bare NiAl(110), N atom (in a molecule with no bond to the surface; bonded to 2 C and Ta; N-C 1.45 Å, N-Ta 1.97 Å) of intact adsorbed Ta(NMe2)5, coverage 1.08 per nm²
functional: RPBE ΔSCF on r2SCAN+rVV10 geometries
remark: its lab check passed, but had no case like this; the hole is probably overscreened in this small cell; a charge-transfer final state, so the main line may lie higher
N 1s binding energy (referenced to the Fermi level, calibrated to one measured line): 398.79 eV

β-Si3N4 (0001) surface without adsorbates, surface N atom (bonded to 2 Si, and to Al of the adsorbate; 0.2 Å below the adsorbate-free surface's top heavy atom; N-Si 1.68 to 1.70 Å, N-adsorbate Al 1.98 Å) beside the adsorbed product of the step AlMe2(OiPr) → AlMe(OiPr)* + Me*, surface concentration Γ = 0.67 nm⁻²
functional: r2SCAN ΔSCF on r2SCAN+rVV10 geometries
remark: its lab check passed, but had no case like this; the surface is metastable, as it has a lower form; the product may have lower forms
BE(N 1s) relative to E_vac of the surface prior to adsorption (single-line experimental calibration): 401.92 eV
E_B(N 1s) − E_B(substrate N 1s): -0.72 eV
N 1s core-level shift excluding final-state screening, relative to the same line of the substrate: -0.72 eV
final-state term of ΔE_B(N 1s) relative to the substrate peak: 0.00 eV

uncovered (110) face of tungsten, N atom (bonded to 2 C and Sn, and to W of the surface; one of 2 alike) of intact adsorbed Sn(NMe2)4, surface concentration Γ = 0.88 nm⁻²
functional: RPBE ΔSCF on r2SCAN+rVV10 geometries
remark: its lab check passed, but had no case like this; at best metastable, as a reacted form is lower
N 1s binding energy (referenced to the Fermi level, calibrated to one measured line): 398.12 eV

amorphous SiO2 capacitor with TiN(001) electrodes and 1.7 excess O atoms per nm², N atom (bonded to 5 Ti at 2.04 to 2.11 Å; 2.1 Å from the defect's centre; 2.2 Å into the electrode from the electrode's outer plane) at a Ti vacancy (in the electrode's outer plane) in a stack
functional: r2SCAN ΔSCF
remark: atoms' shifts narrowly missed their lab check; one small model of the interface
N 1s BE (vs. E_F, calibrated to one measured line): 396.66 eV
N 1s core-level shift relative to the mean binding energy inside the defect-free electrode: -0.57 eV

H-terminated Si(100)-(2×1) (one H per dimer atom), N atom (in C8H18N2Ni; bonded to 2 C and Ni; one of 2 alike) of the adsorbed product of the step Si-H* + Ni(iPr-amd)2 → Si-Ni(iPr-amd)* + HiPr-amd (iPr-amd = N,N'-diisopropylacetamidinato), surface concentration Γ = 0.85 nm⁻²
functional: PBEsol ΔSCF on r2SCAN+rVV10 geometries
remark: its lab check passed, but had no case like this; the product may have lower forms
BE(N 1s) relative to E_vac of the surface prior to adsorption (single-line experimental calibration): 402.59 eV

TiN(001)/m-ZrO2(010)/TiN(001) stack with 5.5 extra O atoms per nm², N atom (bonded to 5 Ti at 2.05 to 2.12 Å; 2.2 Å from the defect's centre; 4.3 Å into the electrode from the electrode's other outer plane) at a Ti vacancy (4.3 Å into the electrode from the electrode's outer plane) in a stack
functional: r2SCAN ΔSCF
remark: atoms' shifts narrowly missed their lab check; one small model of the interface
N 1s BE (vs. E_F, calibrated to one measured line): 396.60 eV
N 1s core-level shift relative to the mean binding energy inside the defect-free electrode: -0.58 eV

SiO2(101) (α-cristobalite, single SiOH: 4.9 nm⁻²), N atom (in a molecule with no bond to the surface; bonded to 2 C and Mo; one of 4 alike) of intact adsorbed Mo(NMe2)4, surface concentration Γ = 0.61 nm⁻²
functional: HSE06 ΔSCF on r2SCAN+rVV10 geometries
remark: its lab check passed, but had no case like this
BE(N 1s) relative to E_vac of the surface prior to adsorption (single-line experimental calibration): 403.18 eV

hydroxylated m-HfO2(-111) with 2.3 terminal OH, 2.3 bridging OH and 2.3 H2O per nm², N atom (in C4H13N2Si; bonded to 2 C and Si, and to Hf of the surface) of the adsorbed product of the step O-H* + SiH(NMe2)3 → O-SiH(NMe2)2* + HNMe2, surface concentration Γ = 0.76 nm⁻²
functional: r2SCAN ΔSCF on r2SCAN+rVV10 geometries
remark: its lab check passed, but had no case like this; the product may have lower forms
BE(N 1s) relative to E_vac of the surface prior to adsorption (single-line experimental calibration): 403.66 eV

bare (10-10) face of GaN, surface N atom (bonded to 3 Ga, and to Mo of the adsorbate; 0.1 Å above the adsorbate-free surface's top heavy atom) beside intact adsorbed MoF6, surface concentration Γ = 1.01 nm⁻²
functional: PBEsol ΔSCF on r2SCAN+rVV10 geometries
remark: its lab check passed, but had no case like this; less sure, as electrons probably drifted into a level that the hole pulls down
BE(N 1s) relative to E_vac of the surface prior to adsorption (single-line experimental calibration): 402.86 eV
E_B(N 1s) − E_B(substrate N 1s): 0.78 eV

bare (10-10) face of AlN, N atom (in H7NSi3; bonded to 3 Si) of reacted trisilylamine (split into H7NSi3 (on N) and 2 × H (on Al)), surface concentration Γ = 1.08 nm⁻²
functional: r2SCAN ΔSCF on r2SCAN+rVV10 geometries
remark: its lab check passed, but had no case like this; other products may be lower
BE(N 1s) relative to E_vac of the surface prior to adsorption (single-line experimental calibration): 403.01 eV
E_B(N 1s) − E_B(substrate N 1s): 1.90 eV
N 1s core-level shift excluding final-state screening, relative to the same line of the substrate: 1.43 eV
final-state term of ΔE_B(N 1s) relative to the substrate peak: 0.47 eV

hydroxylated α-Al2O3(0001) surface with 15.3 bridging OH groups per nm², N atom (in a molecule with no bond to the surface; bonded to 2 C and Si; accepting an H bond from O) of intact adsorbed SiMe3(NMe2), surface concentration Γ = 0.73 nm⁻²
functional: r2SCAN ΔSCF on r2SCAN+rVV10 geometries
remark: its lab check passed, but had no case like this
BE(N 1s) relative to E_vac of the surface prior to adsorption (single-line experimental calibration): 403.23 eV

clean c-TaN(100) with a distorted structure, N atom (bonded to C and W, and to Ta of the surface) of intact adsorbed W(NtBu)2(NMe2)2, surface concentration Γ = 0.65 nm⁻²
functional: r2SCAN ΔSCF on r2SCAN+rVV10 geometries
remark: its lab check passed, but had no case like this; the thin slab distorts; the surface is metastable, as it has a lower form; the slab is probably too thin, so it may be 0.4 eV off; at best metastable, as a reacted form is lower; a bond of the surface opens
N 1s binding energy (referenced to the Fermi level, calibrated to one measured line): 397.66 eV
E_B(N 1s) − E_B(substrate N 1s): -0.76 eV
N 1s core-level shift excluding final-state screening, relative to the same line of the substrate: -0.99 eV
final-state term of ΔE_B(N 1s) relative to the substrate peak: 0.23 eV

uncovered (111) face of palladium, N atom (bonded to 2 C and Si, and to Pd of the surface; one of 2 alike) of intact adsorbed SiMe2(NMe2)2, surface concentration Γ = 0.95 nm⁻²
functional: PBEsol ΔSCF on r2SCAN+rVV10 geometries
remark: its lab check passed, but had no case like this
N 1s binding energy (referenced to the Fermi level, calibrated to one measured line): 399.20 eV

bare Si0.5Ge0.5(100), with buckled dimers (p(2×2)), N atom (in N2, which has no bond to the surface; bonded to N; one of 2 alike) of reacted N2O (split into N2 (with no bond to the surface) and O (on Si)), coverage 0.82 per nm²
functional: r2SCAN ΔSCF on r2SCAN+rVV10 geometries
remark: one random arrangement of the alloy; other products may be lower; less sure, as electrons probably drifted into a level that the hole pulls down; a charge-transfer final state, so the main line may lie higher
BE(N 1s) relative to E_vac of the surface prior to adsorption (single-line experimental calibration): 405.92 eV

amorphous Ta2O5 with 4.7 OH groups/nm², N atom (in C6H18N3Ta; bonded to 2 C and Ta; one of 3 alike) of the adsorbed product of the step O-H* + O-Ta(NMe2)4* → (O)2Ta(NMe2)3* + HNMe2 (earlier: Ta(NMe2)5 binds at O-H and loses NMe2 as HNMe2), surface concentration Γ = 0.79 nm⁻²
functional: PBEsol ΔSCF on r2SCAN+rVV10 geometries
remark: its lab check passed, but had no case like this; one small patch, and a learned potential made the glass; the surface is metastable, as it has a lower form; the product may have lower forms
BE(N 1s) relative to E_vac of the surface prior to adsorption (single-line experimental calibration): 403.72 eV

hydroxylated MgO(111), with 13.1 bridging OH per nm², N atom (bonded to 2 C and Hf; accepting an H bond from O; one of 3 alike) of intact adsorbed Hf(NMe2)4, coverage 1.09 per nm²
functional: PBEsol ΔSCF on r2SCAN+rVV10 geometries
remark: its lab check passed, but had no case like this
BE(N 1s) relative to E_vac of the surface prior to adsorption (single-line experimental calibration): 401.29 eV

nitrided 4H-SiC(11-20)/SiO2 stack, N atom (bonded to 3 Si at 1.73 to 1.75 Å; 4.4 Å from the defect's centre; 1.0 Å into the 4H-SiC from the interface) at interstitial H (charge -1; 2.4 Å into the amorphous SiO2 from the interface) in a stack
functional: r2SCAN ΔSCF on HSE06 geometries
remark: atoms' shifts narrowly missed their lab check; one small model of the interface
N 1s XPS peak position in binding energy (4H-SiC VBM at zero, calibrated to one measured peak): 395.91 eV

(2×2)-O_fcc/Ir(111) at θ_O = 0.25, N atom (bonded to 2 C and Si; one of 2 alike) of intact adsorbed SiH2(NMe2)2, surface concentration Γ = 0.98 nm⁻²
functional: r2SCAN ΔSCF on r2SCAN+rVV10 geometries
remark: its lab check passed, but had no case like this; at best metastable, as a reacted form is lower
N 1s binding energy (referenced to the Fermi level, calibrated to one measured line): 398.47 eV

Ru(0001), with a full layer of H in fcc hollows, N atom (bonded to H, C and Si; one of 2 alike) of intact adsorbed SiH2(NHtBu)2, coverage 0.63 per nm²
functional: RPBE ΔSCF on r2SCAN+rVV10 geometries
remark: its lab check passed, but had no case like this; at best metastable, as a reacted form is lower
N 1s binding energy (referenced to the Fermi level, calibrated to one measured line): 397.83 eV

bare monoclinic ZrO2(-111), N atom (bonded to N) of intact adsorbed N2O, coverage 0.75 per nm²
functional: HSE06 ΔSCF on r2SCAN+rVV10 geometries
remark: its lab check passed, but had no case like this; less sure, as electrons probably drifted into a level that the hole pulls down
BE(N 1s) relative to E_vac of the surface prior to adsorption (single-line experimental calibration): 407.78 eV

uncovered (110) face of tantalum, N atom (in H3NSi3; bonded to 3 Si, and to 2 Ta of the surface) of reacted trisilylamine (split into H3NSi3 (on Ta) and 6 × H (on Ta)), surface concentration Γ = 0.81 nm⁻²
functional: RPBE ΔSCF on r2SCAN+rVV10 geometries
remark: its lab check passed, but had no case like this; other products may be lower
N 1s binding energy (referenced to the Fermi level, calibrated to one measured line): 397.87 eV